Simulation summary

Task: estimate the DFT-LDA result for a neutral Ca monovacancy (VCa) in monocalcium gallate in Fd3̄m (28-atom cell, from the pure elements) (remark: doubtful: it includes the strain energy of another functional's geometry).
Answer: E_form 9.80 eV

Task: estimate the hybrid DFT (HSE06) result for a neutral Al monovacancy (VAl) (next to 6 Al and 6 Ti) in Ti₄Al₅ in I4/mmm (27-atom cell, Al-rich) (remark: doubtful: it includes the strain energy of another functional's geometry).
Answer: E_form 2.17 eV

Task: estimate the hybrid DFT (HSE06) result for a neutral Ta monovacancy (VTa) (site 1 of 2) in ordered Ta₀.₆Nb₀.₄C in Immm (50-atom cell, from the pure elements) (remark: doubtful: it includes the strain energy of another functional's geometry).
Answer: E_form 4.41 eV

Q: What does DFT (r2SCAN) give for a neutral Zn monovacancy (VZn) (4-fold site) in Ca₂Pt₄Zn₃Ga in P4̄m2 (30-atom cell, from the pure elements)?
A: The E_form is 1.30 eV.

Q: What does DFT (PBEsol) give for a neutral Ba monovacancy (VBa) in BaO₈Cl₂ in Fddd (44-atom cell, from the pure elements)?
A: The E_form is 11.25 eV.

Q: What does SevenNet-0 (machine-learned potential) give for a neutral N interstitial in ZnGa3Al12 in P4/mmm (32-atom cell, from the pure elements)?
A: The E_form is -0.65 eV.

Q: What does DFT (r2SCAN) give for a neutral Al vacancy in TiCo2Al2 in I4/mmm (25-atom cell, from the pure elements)?
A: The E_form is 2.84 eV.

Task: estimate the hybrid DFT (HSE06) result for the neutral Cu self-interstitial (Cuᵢ) in LaCu₄AsP₂ in P4/nmm (32-atom cell, from the pure elements) (remark: doubtful: it includes the strain energy of another functional's geometry).
Answer: E_form 0.86 eV

Task: estimate the rVV10 result for a neutral Ga monovacancy (VGa) in GaGeSe in R3̄m (24-atom cell, from the pure elements).
Answer: E_form 2.37 eV

Task: estimate the DFT (PBEsol) result for neutral antisite B on the As sublattice (BAs) in AlB₂P₂As in Cmc2₁ (72-atom cell, from the pure elements) (remark: doubtful: it relaxed to a cell whose proportions differ from the given one's by over 8%).
Answer: E_form 1.54 eV

Task: estimate the hybrid DFT (HSE06) result for a neutral Sc monovacancy (VSc) in Sc₂IrAl in Fm3̄m (32-atom cell, from the pure elements) (remark: doubtful: it includes the strain energy of another functional's geometry).
Answer: E_form 1.13 eV

Q: What does PET-MAD-S 1.6 (machine-learned potential) give for a neutral B monovacancy (VB) (site 2 of 2) in Al₃B₂As₅ in R3m (70-atom cell, from the pure elements) (remark: doubtful: the cells may differ in a second way, such as a distortion that only some of them made, so their differences needn't come from the stated change)?
A: The E_form is 1.04 eV.